Simulation summary

Zr (P63/mmc), interstitial Cr by PBEsol on r2SCAN geometries => magnetic moment of Cr 0 μB
Hf0.5Zr0.5O2:Sr (Pca2₁, 3.12% cation-site substitution, 1.56% of O sites vacant for charge balance), (111) film at -3% biaxial strain, one quasi-random Zr16Hf15SrO63 cell, uniform polarization reversal through the tetragonal structure by r2SCAN+rVV10 (remark: the tetragonal structure is distorted) => mean travel of the anions relative to the cations 0.540 Å, effective charge of an anion over its travel -1.97 e
SiCl2F2* dissociation to SiClF2* and Cl* on NiSi(010) with mixed Ni/Si termination (indexed with b < a < c) by optB88-vdW//rev-vdW-DF2 (remark: the same calculation in rev-vdW-DF2 missed its lab check) => activation barrier from the adsorbed reactant 0.45 eV, energy of the transition state relative to the gas-phase reactant 0.03 eV
SiH2CH3 on tetragonal MoSi2(112), Si-terminated, precovered with C6H6 (1.8 nm⁻²), 1.65 nm² cell by rev-vdW-DF2 => shortest bond from adsorbate Si to surface Si 2.37 Å, C-H bond length within the adsorbate 1.10 Å, C-Si bond length within the adsorbate 1.89 Å, longest Si-H bond length within the adsorbate 1.51 Å
bare Co(0001), ordered monolayer of the carboxylic acid C12H25NO2 (R-COOH → RCOO* + ½ H2, R = 11-aminoundecyl), 3.81 molecules per nm², 1 per cell by optB88-vdW on rev-vdW-DF2 geometries (remark: this kind of calculation missed its lab check; such changes were mostly too negative; noisy by about 0.05 eV) => change in work function on coating -1.89 eV
tetragonal (P42/nmc) Hf0.5Zr0.5O2 with Al on 6.25% of the cation sites and Ta on 6.25% of the cation sites, clamped to the polar phase's (001) plane at +2% biaxial strain, in its own lowest orientation, one quasi-random Hf14Zr14Al2Ta2O64 cell by r²SCAN (remark: the same calculation in r2SCAN+rVV10 missed its lab check; the tetragonal cell is distorted, and is tetragonal only on average) => energy relative to the monoclinic film 78.1 meV per formula unit
hydrolytic cleavage of the silicon–oxygen bond of the SiO2 model compound Si(OSiH3)(OH)2-OSiH3 by H2O in an aqueous medium, 1 further explicit water, in pure water, associative path by PBE0-D3(BJ)/SMD//B3LYP-D4 (remark: this method missed its lab check) => Gibbs energy of the reactant complex relative to the separated reactants (25 °C) 9.2 kJ/mol, Gibbs energy of the first transition state relative to the separated reactants (Si-O forms and 2 H transfers, 25 °C) 108.9 kJ/mol, Gibbs energy of the intermediate relative to the separated reactants (adduct, 25 °C) 80.4 kJ/mol, Gibbs energy of the second transition state relative to the separated reactants (Si-O breaks, 25 °C) 81.4 kJ/mol, Gibbs energy of the product complex relative to the separated reactants (25 °C) 23.8 kJ/mol
(-111) surface of monoclinic ZrO2, bare at first, then loaded with 10.5 HBr per nm², 1.33 nm² cell by r2SCAN+rVV10 (remark: a rebuilt layer, which a real surface needn't reach) => mean Bader charge after the modification (surface Zr bonded to 1 Br of the added atoms) 2.63 e